[r2SCAN+rVV10] SnS3 in P21/m, monoclinic, P = 1.5 GPa: median of the energy distribution of optical transitions = 2.108 eV
[G0W0+BSE] B4BiAsSb2 in Amm2, +0.8% biaxial strain in the (001) plane: median of the energy distribution of optical transitions = 4.657 eV